LDA run on rock-salt RbBr, +3% equibiaxial strain in (110) finished: hole mass (harmonic mean over directions) = 1.204 m_e, energy relative to the unstrained cell = 6.073 meV/atom, mean in-plane stress, positive in tension = 0.817 GPa
PBE run on Nb₂O₅ (niobium oxide) (space group Pbam) (remark: doubtful) finished: shortest distance from Nb to another atom = 1.782 Å
PBEsol run on anatase-type SnO2 (space group I41/amd) finished: mean electron effective mass = 0.21 electron masses [experiment: SnO2 (rutile, P42/mnm): electron mass 0.24 m_e]
PBE run on LiF₂H (space group R-3m) finished: theoretical band gap = 8.04 eV